First-principles data

DFT-r2SCAN gives the •Ge≡O3 defect near the GeO$_2$/Ge(001) interface (3.7 Å into the amorphous GeO2 from interface 2, total charge 0, reaction: Ge-H + HCl → Ge-Cl + H2) (remark: one path at one site in one model; an end point may not be fully relaxed; not checked against measurements) an energy of the activated complex (ref. charge-neutral passivated site alone and free HCl) of 2.22 eV, a FS energy vs. lone neutral passivated center and HCl(g) of 0.21 eV and a reaction energy at infinite separation of reactants and products of -0.02 eV.